[r2SCAN] tetragonal Ti5Ru4Cu [P4/mmm, #123]: mean Bader charge (Ti) = 1.41 e, mean Bader charge (Ru) = -1.48 e, mean Bader charge (Cu) = -1.13 e
[r2SCAN] monoclinic CaPd3As2 [C2/m, #12]: resistivity times mean free path along worst axis = 38.6 ×10⁻¹⁶ Ω m²
[HSE06] trigonal RbUV2O8 [P-3m1, #164]: sizes of the largest moments within atomic spheres (U) = 0.88 μB
[r2SCAN] tetragonal Ta3V2Ru [P4/mmm, #123]: net magnetic moment = 0.00 μB/atom